SrBaO4 (space group C2/m) | r²SCAN | mean Ba-site bond distance (CN = 8) 2.745 angstrom
Ti2ZrZn (space group P4mm) | MACE-MPA-0 (machine-learned potential) (remark: without LO-TO splitting) | maximum zone-center phonon frequency (no LO-TO splitting) 225 cm^-1
BeMg3Se2Te2 (space group Pmm2, #25) | r²SCAN | frequency of the lowest Γ-point optical mode (negative values denote imaginary frequencies) 43.54 cm^-1
MgLaPtGe2 (space group I-4m2, #119) | GGA-PBEsol | mean atomic volume 19.6 Å³ per atom
HgCd5S3Se3 (space group P3m1, #156) | Stillinger-Weber (force field) | K0 58 GPa
C2SiGe3 (space group Cm, #8) | r²SCAN | calculated density 5.117 g/cm3 | ⟨dNN⟩ 1.868 angstrom | lattice constant a 11.46 angstrom | b-axis length 3.361 angstrom | cell length c 5.014 angstrom | lattice parameter β (conventional cell) 114.8 deg
Pb3Zn2Se2Te3 (space group R3m, #160) | LDA+U | calculated minimum vertical band gap 0.406 eV
BiSbS2F2 (space group Pmn21) | r2SCAN+D3(BJ)-ATM+SOC | electron band mass 0.56 m_0
BaSrCuAs2 (space group Cmc21, #36) | HSE06 (remark: doubtful: this method may have relaxed the cell to another structure than the given one; without LO-TO splitting) | maximum zone-center phonon frequency (no LO-TO splitting) 215 cm^-1
Zr2N (space group P-3m1, #164) | GGA-PBEsol | frequency of the lowest Γ-point optical mode (negative values denote imaginary frequencies) 145.0 cm^-1
In3Al2As5 (space group I-4m2, #119) | GGA-PBEsol (remark: without LO-TO splitting) | maximum zone-center phonon frequency (no LO-TO splitting) 353 cm^-1
CaMoSe4 (space group I41/a, #88) | r²SCAN (remark: doubtful: the gap is so narrow that the bands may be inverted) | reciprocal of the direction-averaged inverse hole effective mass 0.943 m_0